MgPbSSe (P4/mmm), on the lattice of MgCdSSe / PET-MAD-S 1.6 (machine-learned potential) (remark: without LO-TO splitting) / highest phonon wavenumber at q = 0 (without LO–TO splitting): 240 cm⁻¹
NaAgFeBr4 (P2/m) / HISS / magnetic moment: 0.57 μ_B/atom
Sn4Ge2Si3C3 (Cm) / HSE / heat of formation: 0.69 eV atom⁻¹
Ga2Al5As5Bi2 (R3m) / vdW-DF-cx (remark: doubtful: it includes the strain energy of another functional's geometry) / heat of formation: -0.27 eV atom⁻¹
YHf2B6 (P6/mmm) / PET-OMat-S (machine-learned potential) / volume per atom: 10.6 A^3/atom
LiYSSe (R3m) / GGA-PBEsol / softest optical mode frequency at q = 0 (negative if unstable): 136.5 cm⁻¹ / average high-frequency dielectric constant: 6.730 / isotropically averaged refractive index n(λ → ∞): 2.594 / refractive index difference ne − no: -0.243
PbSnS2 (R-3m), +1% biaxial strain in the (0001) plane / r²SCAN (remark: without LO-TO splitting) / highest phonon wavenumber at q = 0 (without LO–TO splitting): 227 cm⁻¹
In2B3P4As (R3m) / r²SCAN / heat of formation: 0.04 eV atom⁻¹
SrLa2Se2F4 (I4/mmm) / r²SCAN (remark: without LO-TO splitting) / highest phonon wavenumber at q = 0 (without LO–TO splitting): 371 cm⁻¹
TiPSe (Immm) / HISS+SOC / volume per atom: 16.1 A^3/atom
EuLaPd2Sb2 (P-3m1) / HSE / elastic stiffness constant C13: 33.27 GPa / elastic stiffness constant C33: 82.10 GPa / elastic stiffness constant C44: 30.26 GPa / maximum site-projected spin moment: 6.985 μB / Poisson's ratio (Voigt–Reuss–Hill average): 0.313 / aggregate compressional wave velocity VP: 3.694 km s⁻¹
Ta3Ga (Pm-3n) / MACE-MPA-0 (machine-learned potential) / GH: 65.56 GPa / Hill-averaged Young's modulus: 163.9 GPa / elastic stiffness constant C11: 229.1 GPa / elastic stiffness constant C12: 49.62 GPa / elastic stiffness constant C44: 53.03 GPa / Poisson's ratio (Voigt–Reuss–Hill average): 0.250
Ca2PI (P-3m1) / r²SCAN (remark: without LO-TO splitting) / highest phonon wavenumber at q = 0 (without LO–TO splitting): 268 cm⁻¹
CsRbSn2Br6 (R32) / DFT-LDA / directionally averaged hole effective mass (harmonic mean): 0.089 m_0 / maximum zone-centre phonon frequency ω_max of the modelled cell: 163.2 cm⁻¹
Na2H2ClF3 (Pm) / HLE17 / electron effective mass m*: 0.63 m_0
MgNiCuZn (F-43m) / GGA-PBEsol / heat of formation: -0.13 eV atom⁻¹
BaZn3 (P4/mmm) / GGA-PBEsol / mean ρ0 × λ over crystal directions: 11.45 10⁻¹⁶ Ω m² / (ρλ)_ab: 9.289 10⁻¹⁶ Ω m² / ρ0λ along c: 21.41 10⁻¹⁶ Ω m² / Poisson's ratio (Voigt–Reuss–Hill average): 0.394 / aggregate compressional wave velocity VP: 2.699 km s⁻¹ / polycrystalline shear wave velocity: 1.131 km s⁻¹
KLuTe2 (R-3m) / r²SCAN / theoretical electronic band gap: 1.71 eV
IrAg7 (Fm-3m), +3% biaxial strain in the (001) plane / HSE / electronic DOS in a window of about ±0.2 eV centered on the Fermi energy: 0.309 states/eV per atom / strain energy Es: 6.585 meV per atom / mean in-plane stress σ∥ (positive = tensile): 1.806 GPa
Ba2TlTaO6 (Fm-3m) / r²SCAN+D3(BJ)-ATM / εs: 39.5
Ba2SrAg (P4mm), on the lattice of Ba2SrZn / r²SCAN / (ρλ)_ab: 26.66 10⁻¹⁶ Ω m² / ρ0λ along c: 25.36 10⁻¹⁶ Ω m²
CaHgSe2 (R-3m) / GGA-PBEsol / directionally averaged hole effective mass (harmonic mean): 0.357 m_0
GeP (R3m), on the lattice of SiP / r²SCAN+D3(BJ) / average nearest-neighbour interatomic distance: 2.294 Å / mean distance between the germanium site and the 4 closest atoms: 2.332 Å
Al4PAs2Sb (I-42m), +3% uniaxial strain along [100], other dimensions held / PET-OMat-S (machine-learned potential) / strain energy Es: 6.712 meV per atom / uniaxial tensile stress (negative in compression): 2.930 GPa
BaSrTe2 (R-3m) / GGA-PBEsol / εs: 12.2
TiPtPd2 (P4/mmm) / vdW-DF2 (remark: without LO-TO splitting) / highest phonon wavenumber at q = 0 (without LO–TO splitting): 184 cm⁻¹
LiNbCu4 (F-43m) / r²SCAN-L / electronic DOS in a window of about ±0.2 eV centered on the Fermi energy: 0.706 states/eV per atom
Sc2AsSe (R-3m) / DFT-LDA / electronic DOS in a window of about ±0.2 eV centered on the Fermi energy: 0.402 states/eV per atom / mean Fermi velocity ⟨vF⟩: 5.908 10⁵ m/s
Sr3VAsO8 (R3m) / r²SCAN+D3(BJ)-ATM / heat of formation: -2.86 eV atom⁻¹
CrPt2 (Immm) / HSE (remark: not the ground state; doubtful) / theoretical electronic band gap: 0.00 eV
Cu5Si (P-62m) / HSE / volume per atom: 12.0 A^3/atom
antiperovskite Sr3SnO, +0.8% uniaxial strain along [001] / GGA-PBEsol / theoretical electronic band gap: 0.00 eV